Sr+Ti co-substituted GaN in the zinc blende structure (cation site fractions: Sr 4.17%, Ti 4.17%), zero external stress, random alloy modelled by one Ga44Sr2Ti2N48 SQS by DFT-LDA (remark: not checked against measurements) => energy relative to the wurtzite phase 31.3 meV per formula unit
Al0.67Sc0.33N in the flat-layer P6_3/mmc-type hexagonal structure (planarity imposed), with Ca on 8.33% and Si on 8.33% of cation sites, zero external stress, random alloy modelled by one Al24Sc16Si4Ca4N48 SQS by r2SCAN+rVV10 (remark: not checked against measurements) => energy relative to the wurtzite phase 112.1 meV per formula unit
layered hexagonal (held flat) AlN with Mg on 12.5% of the cation sites and Hf on 12.5% of the cation sites, with the dopants filling adjacent basal planes in turn, stress-free, Al36Mg6Hf6N48 cell by HSE06 on r2SCAN+rVV10 geometries (remark: not checked against measurements) => energy relative to the wurtzite phase 154.6 meV per formula unit
rock salt ZnO with Zr on 4.17% of the cation sites and compensating vacancies on 4.17% of the cation sites, stress-free, one quasi-random Zn44Zr2O48 cell by DFT-LDA (remark: the same calculation in r2SCAN+rVV10 missed its lab check) => energy relative to the wurtzite phase 128.8 meV per formula unit